First-principles data

DFT (r2SCAN) run on amorphous InGaZnO4 with a low mass density of 5.24 g cm⁻³, O atom (bonded to 2 Ga and 1 Zn; 3.65 Å from the defect) at interstitial H (charge -1; as a hydroxyl; nearest metals Ga at 2.4 Å, Zn at 2.5 Å, Ga at 2.6 Å, Zn at 2.6 Å and Zn at 3.0 Å) (remark: not checked against measurements; a learned potential made the glass; metals trap two of the electrons, and in HSE06 such forms are almost never as stable as charge +1; includes a lasting rearrangement of the glass; without the cell's charged background, about 0.2 eV higher per unit of positive charge; with the core hole its sign may differ) finished: initial-state O 1s binding-energy shift (relative to its element's mean in the defect-free film) = -0.23 eV, initial-state O 1s binding-energy shift (relative to the same atom without the defect) = -0.26 eV